Calculated properties

α-cristobalite SiO2(101) surface with 4.9 single silanol groups per nm², band of the rock of CH3 bonded to Si (the lower in wavenumber of 2 such; 3 modes per cell) at the reacting site after the step O-H* + SiMe3(NC4H8) → O-SiMe2(NC4H8)* + CH4, computational cell 1.6 nm² in area / PBEsol (remark: not checked against measurements; the product may have lower forms; less sure, as it couples to atoms that were held) / infrared intensity (per cell, field normal to the surface): 7.5 km/mol
Si(001)-2×1 surface without adsorbates, band of the twist of SiH2 bonded to C and Si (mixed with the antisymmetric Si-C stretch of C bonded to four Si; one mode per cell) at the reacting site after the step Si2H6(g) → Si2H5* + H* (at the two atoms of one dimer (bare Si and bare C)), computational cell 2.4 nm² in area / PBEsol (remark: not checked against measurements; the product may have lower forms; rough, from few k-points) / infrared intensity (per cell, summed over both in-plane directions): 300 km/mol